First-principles data

MnGe3Br8 in R-3m was studied in r2SCAN+U+rVV10, where its linear pressure coefficient of Eg equals -34.6 meV/GPa, its calculated volume deformation potential of the band gap aV equals 0.64 eV, its calculated dE_g^dir/d ln V equals 2.31 eV, its logarithmic volume derivative of the magnetic moment equals 0.01 and its bulk modulus of elasticity equals 18.6 GPa.
Within r2SCAN+rVV10, orthorhombic NaLa2CuS4 in Cmcm, orthorhombic is found to have a magnitude of CQ(La) of 7.46 MHz, a maximum lanthanum nuclear quadrupole resonance (NQR) frequency of 1.48 MHz, a Cu-site Vzz of 1.05 ×10²¹ V/m², a ηQ(Cu) of 0.70, a magnitude of CQ(Cu) of 5.56 MHz and a maximum copper nuclear quadrupole resonance (NQR) frequency of 3.00 MHz.